HfTiMnNi (#99) was studied in DFT (r2SCAN), where its volume equals 14.4 A^3/atom.

Within PET-OMAD-S (machine-learned potential), Pt2AgCu (#99) is found to have a VRH shear modulus G of 64.19 GPa, a polycrystalline Young's modulus (Hill) of 172.8 GPa, a C11 of 321.5 GPa, a C12 of 106.9 GPa, a C13 of 153.0 GPa and a C33 of 222.7 GPa.

Ti2Sn (P63/mmc) (+3% biaxial strain in the (0001) plane) was studied in DFT (PBEsol), where its DOS within ~0.2 eV of EF equals 0.683 states/eV per atom, its E_strained − E_unstrained equals 29.27 meV per atom and its average of the two in-plane principal stresses (tension taken as positive) equals 8.148 GPa.

TiNb2Pt (Ama2) was studied in DFT (r2SCAN), where its calculated bandgap equals 0.00 eV.

CdBeSSe (#31) was studied in DFT (r2SCAN), where its unit-cell parameter a equals 3.852 angstrom, its cell length b equals 6.859 angstrom, its cell parameter along the c axis equals 6.320 angstrom, its theoretical density equals 4.623 g/cm^3, its average nearest-neighbour interatomic distance equals 2.239 angstrom and its Be–neighbour distance averaged over the 4 closest atoms equals 2.249 angstrom.

Within DFT (PBEsol), In3AuO6 (#2) is found to have an isotropic aggregate VS of 2.580 km/s and a Debye temperature (elastic) of 373.2 K.

SrRuSn3 (#107) was studied in DFT (r2SCAN), where its DOS within ~0.2 eV of EF equals 0.685 states/eV per atom, its unscreened plasma energy averaged over polarisation directions equals 3.687 eV, its bare in-plane plasma frequency ωp,ab equals 3.618 eV, its c-axis Drude plasma frequency equals 3.821 eV, its bulk resistivity × MFP, directional mean equals 15.86 10⁻¹⁶ Ω m² and its resistivity–mean free path product in the basal plane equals 15.50 10⁻¹⁶ Ω m².

Within hybrid DFT (HSE06), NiLi7 (#225) is found to have a DOS within ~0.2 eV of EF of 0.359 states/eV per atom.